Mn at the Mo(110)/TaN(0001) coincidence interface with N-terminated WC-type TaN, ground-state solute site, one solute per 1.05 nm² of interface, lattice-matched at 15:14 surface cells with a 0.4° twist, TaN strained by 1.4% and -0.7%
functional: r2SCAN
remark: an idealized interface, with no sites tried inside the TaN
minimum Mn-N distance from the solute: 2.16 Å
minimum Mn-Mo distance from the solute: 2.67 Å
minimum Mn-Ta distance from the solute: 2.77 Å
Bader charge of solute Mn: 0.78 e
m$_{Hirshfeld}$ of the Mn solute: 3.67 μ_B
Voronoi cell volume of the Mn solute: 14.1 Å³